Simulation summary

When hafnium incorporated on the copper sublattice (HfCu) in delafossite YCuO2 (R-3m) (1 of 7 replaced) is calculated with DFT-HSE06, the theoretical largest eigenvalue gap in the neighborhood of the Fermi level is 1.166 eV, the theoretical energy separation between the highest filled and lowest empty states is 1.166 eV, the net spin magnetic moment per cell is 1 Bohr magnetons and the largest on-site spin moment is 0.210 Bohr magnetons. When undoped YCuO2 (phase not stated) is measured, the optical gap is 3.5 eV.
We ran rMS-RPBEl on germanium incorporated on the silicon sublattice (GeSi) in chalcopyrite MgSiAs2 (1 of 16 replaced) (remark: doubtful: it includes the strain energy of another functional's geometry) and found that its substitution energy is 0.2 eV.
When nitrogen incorporated on the oxygen sublattice (NO) (site 4 of 4) in triclinic Na4CoO4 (P-1) (1 of 16 replaced) is calculated with DFT-HSE06 (remark: not the ground state; doubtful: two programs disagree under PBEsol), the substitution energy is 4.7 eV.
We ran TM on a neutral silicon antisite on the vanadium site (Si(V)) in hexagonal V2CSi (P6_3/mmc) (32 atoms per supercell, pure elements as reference) (remark: doubtful: it includes the strain energy of another functional's geometry) and found that its ΔEf is 3.2 eV.